{"compound": "Ir-doped Cu(100) with 0.25 ML Ir substituted in the surface layer", "method": "r2SCAN+rVV10", "remark": "the added element's arrangement is assumed", "εd − EF of surface-layer Cu [eV]": -2.37, "εd − EF of surface-layer Ir [eV]": -1.64}